Within r²SCAN, Te(Sb) (site 2 of 2) in In₄Ga₄As₅Sb₃ [Amm2, orthorhombic] (1/6 substitution) is found to have a theoretical gap between filled and empty levels of 0.000 eV. SrIr₅Zn₇ [C2, monoclinic] was studied in r²SCAN+SOC, where its density of states within about 0.4 eV of the Fermi level equals 0.545 states/eV per atom.